DFT results

1. Al$_{4}$SiO$_{8}$ (space group C2/m, No. 12): DD-RSH-CAM theoretical difference between the lowest direct and fundamental band gaps (E$_{dir}$ − E$_{g}$) in DD-RSH-CAM 0.05 eV
2. tetragonal NaTaO3 (space group P4/mbm): DD-RSH-CAM with spin-orbit coupling theoretical difference between the lowest direct and fundamental band gaps (E$_{dir}$ − E$_{g}$) in DD-RSH-CAM 0.56 eV
3. AgInGeSe$_{4}$ (space group I$\bar{4}$, No. 82): DD-RSH-CAM with spin-orbit coupling theoretical difference between the lowest direct and fundamental band gaps (E$_{dir}$ − E$_{g}$) in DD-RSH-CAM 0.00 eV
4. Ga$_{2}$SbSe$_{4}$ (space group P4/nnc, No. 126): DD-RSH-CAM with spin-orbit coupling theoretical difference between the lowest direct and fundamental band gaps (E$_{dir}$ − E$_{g}$) in DD-RSH-CAM 0.12 eV
5. Ga$_{5}$P$_{3}$Se$_{3}$ (space group Pmm2, No. 25): DD-RSH-CAM with spin-orbit coupling theoretical difference between the lowest direct and fundamental band gaps (E$_{dir}$ − E$_{g}$) in DD-RSH-CAM 0.11 eV
6. Al$_{2}$SiTe (space group I$\bar{4}$2d, No. 122): DD-RSH-CAM with spin-orbit coupling theoretical difference between the lowest direct and fundamental band gaps (E$_{dir}$ − E$_{g}$) in DD-RSH-CAM 0.00 eV
7. BeCN$_{2}$ (space group I$\bar{4}$m2, No. 119): DD-RSH-CAM theoretical difference between the lowest direct and fundamental band gaps (E$_{dir}$ − E$_{g}$) in DD-RSH-CAM 0.49 eV
8. MgHfN2 (space group I41/amd): DD-RSH-CAM with spin-orbit coupling theoretical difference between the lowest direct and fundamental band gaps (E$_{dir}$ − E$_{g}$) in DD-RSH-CAM 0.00 eV